DFT results

calcium manganese oxide (CaMn2O4) (Pnma), ion: Ca, by: vacancy, directions: 1
functional: a search for hops corrected in HSE06 (with a learned potential, which alone relaxed some or all structures)
migration barrier for Ca by vacancies along the easiest path, by HSE06: 0.48 eV

calcium magnesium manganese oxide (CaMgMnO4) (Pmc2_1), ion: Ca, by: vacancy, directions: 1
functional: a search for hops corrected in HSE06 (with a learned potential, which alone relaxed some or all structures)
remark: here with no correction for the supercell's size
migration barrier for Ca by vacancies along the easiest path, by HSE06: 0.62 eV

strontium calcium nitride (SrCa2N2) (C2/m), ion: Ca, by: vacancy, directions: 1
functional: a search for hops corrected in HSE06 (with a learned potential, which alone relaxed some or all structures)
migration barrier for Ca by vacancies along the easiest path, by HSE06: 0.54 eV